ωB97M-V/SMD//B3LYP-D4 run on the aqueous cleavage of the Si-N bond of Si(NHSiH3)(OH)2-NHSiH3 (a cluster model of silicon nitride) by HF with H3O⁺, 3 further explicit waters, etchant at 1 mol/L, its parts already together, associative path (remark: this method missed its lab check) finished: Gibbs energy of the second intermediate relative to the separated reactants (adduct, 25 °C) = -20.1 kJ/mol, Gibbs energy of the second transition state relative to the separated reactants (H transfer, 25 °C) = -13.7 kJ/mol, Gibbs energy of the third intermediate relative to the separated reactants (adduct, 25 °C) = -48.2 kJ/mol
PBE0-D3(BJ)/SMD//B3LYP-D4 run on the aqueous cleavage of the Si-O bond of Si(OH)3-OPO(OH)2 (a cluster model of phosphosilicate glass) by HF with H3O⁺, 3 further explicit waters, etchant at 1 mol/L, its parts already together, associative path (remark: this method missed its lab check) finished: Gibbs energy of the second intermediate relative to the separated reactants (adduct, 25 °C) = -17.1 kJ/mol